ordered Ge$_{0.4}$Si$_{0.6}$C (space group P1, no. 1) was studied in vdW-DF3-opt2, where its density of states within about 0.4 eV of the Fermi level equals 0.128 states/eV per atom.